Crystal & Symmetry & Case & Functional & Remark & Electron affinity [eV] & expt. \\
\hline
HfZrO4 & Pc & (010) surface, 5.0 Å film & PBEsol & - & 3.84 & - \\
anatase HfO$_{2}$(100) slab & #141 & 8.0 Å slab & HSE06@PBE & - & 1.90 & HfO2 (phase not stated): electron affinity = 2.7 eV \\
trigonal ordered In$_{0.5}$Al$_{0.5}$Sb(11-20) slab & #156 & 4.5 Å slab & WC & - & 3.76 & - \\
rhombohedral AsSbSe$_{2}$Te & #160 & 2D sheet, 1 monolayer & LDA & doubtful & 4.73 & - \\
GaAl4As5 & Imm2 & (100) surface, 4.0 Å film & PBE & - & 3.74 & - \\
orthorhombic AlOCl & #59 & 2D sheet, 1 monolayer & HSE06@PBE & - & 1.51 & - \\
1T-SnSe$_{2}$ & - & 2D sheet, 1 monolayer & LAK & - & 5.01 & SnSe2 (P-3m1): electron affinity = 5.18 eV (n-type) \\
orthorhombic Nb$_{3}$N$_{5}$(001) slab & #63 & 5.2 Å slab & PBE & - & 4.88 & - \\
InGaPAs & R3m & (11-20) surface, 4.0 Å film & HSE06 & - & 3.35 & - \\
monoclinic ordered W$_{0.5}$Mo$_{0.5}$S$_{2}$ & #12 & 2D sheet, 2L & vdW-DF-cx & - & 4.09 & - \\
wurtzite CuCl(10-10) slab & - & 9.7 Å slab & PBE & - & 4.12 & - \\
orthorhombic ordered InP$_{0.8}$As$_{0.2}$(100) slab & #44 & 8.5 Å slab & PBE & - & 4.03 & - \\
trigonal ordered GaTe$_{0.5}$Se$_{0.5}$ & #156 & 2D sheet, 1 monolayer & PBE+D3 & doubtful & 4.17 & - \\
InNbO4 & P2/c & (001) surface, 10.3 Å film & r2SCAN & - & 3.90 & - \\
CdSiP$_{2}$ & - & film, in (11-20) orientation,, about 8 Å thick, orientation given in the ordered crystal's axes, with antimony in place of the outermost phosphorus & AM05 & - & 4.21 & - \\
monoclinic In$_{4}$AlP$_{3}$Sb$_{2}$(010) slab & #8 & 8.5 Å slab & PBEsol & - & 3.96 & - \\